DFT results

Co(iPr-dad)2 adsorbed on Si-terminated CoSi2(111) precovered with 2.0 N(CH3)2 per nm², 1.49 nm² cell, iPr-dad: 1,4-diisopropyl-1,4-diazabutadiene by rev-vdW-DF2 => r_max(C–C), adsorbate-internal bonds 1.53 Å, longest cobalt-nitrogen bond length in the adsorbate 1.90 Å, longest carbon-nitrogen bond length in the adsorbate 1.48 Å
BHOC(CF3)(CHC(CF3)(O)) adsorbed on Ir(100) by rev-vdW-DF2 => r_max(C–C), adsorbate-internal bonds 1.54 Å, longest carbon-fluorine bond length in the adsorbate 1.36 Å